DFT results

1. SrGaAs [Pnma], (210) slab: r²SCAN (remark: on (210), N next to Ga and Sr, H to As) energy of NH3's fragments side by side in r2SCAN -0.37 eV
2. Zr2TiC3 [P-3m1], (10-12) slab: r²SCAN (remark: on (10−12), N next to Zr, H to C) energy of NH3's fragments side by side in r2SCAN -0.52 eV
3. L21 Co2TiGe, (110) slab: r²SCAN (remark: on (110), next to Co and Ti) energy of NH3's fragments side by side in r2SCAN -2.08 eV
4. Sr6Cd5 [Immm], (001) slab: r²SCAN (remark: on the Sr2Cd side of (001), N next to Sr, H to Cd and Sr) energy of NH3's fragments side by side in r2SCAN -1.84 eV
5. Hf2Cu2Ga3 [Cmcm], (112) slab: r²SCAN (remark: on (112), next to Cu and Hf) energy of NH3's fragments side by side in r2SCAN -1.88 eV
6. EuZnGe [P63/mmc], (10-12) slab: r²SCAN (remark: on (10−12), N next to Eu and Zn, H to Ge) energy of NH3's fragments side by side in r2SCAN -1.41 eV
7. AuGa [P21/m], (11-1) slab: r²SCAN (remark: on (11−1), N next to Ga, H to Au and Ga) energy of NH3's fragments side by side in r2SCAN 0.37 eV
8. Ba6Ga2O [P21/c], (10-4) surface: r²SCAN (remark: on (10−4), N next to Ba, H to Ba and Ga) energy of NH3's fragments side by side in r2SCAN -1.52 eV
9. AlTi2V2N3 [P63/mmc], (10-10) slab: r²SCAN (remark: on (10−10), N next to V, H to Al and V) energy of NH3's fragments side by side in r2SCAN -0.91 eV
10. ZrNi5B2 [Immm], (103) slab: r²SCAN (remark: on (103), next to Ni and Zr) energy of NH3's fragments side by side in r2SCAN -1.71 eV
11. half-Heusler MgCuSn, (110) slab: r²SCAN (remark: on (110), N next to Cu and Mg, H to Sn) energy of NH3's fragments side by side in r2SCAN -0.70 eV
12. Y4ZrN5 [I4/m], (001) slab: r²SCAN (remark: on (001), N next to Y, H to N) energy of NH3's fragments side by side in r2SCAN -0.83 eV